Computed values

Formula, Space group, Method, Remark, Result
AlCo4Fe2Ge (001), "P4/mmm, No. 123", r²SCAN, -, surface energy 2.67 J/m2
Ni2Pd3, P4132, r²SCAN, -, net magnetic moment 0.53 μB/atom
AgO5SmU, "Pbca, No. 61", r²SCAN, 4f moments left out, net magnetic moment 0.00 μB/atom
CuFeO2, P3m1, r2SCAN+U, -, "gain of the lowest order found, collinear or not, over the try's own 10.4 meV per magnetic atom; gain of a non-collinear order with the crystal held 12.4 meV per magnetic atom; angle between the nearest spins that lie on no one line 120 °; gain of a non-collinear order over the lowest collinear one 10.4 meV per magnetic atom; gain of a non-coplanar order over the lowest flat or collinear one 0.0 meV per magnetic atom; lead of the lowest order, collinear or not, over parallel spins 126 meV per magnetic atom"